| crystal | symmetry | functional | remark | mixing energy relative to ScRh3B2 and ScNi3B2 in the P6/mmm structure [meV atom⁻¹] |
|---|---|---|---|---|
| Sc2Ni5RhB4 | Cmmm | r2SCAN | doubtful: the cell and its end members may not have kept one structure | -3.135 |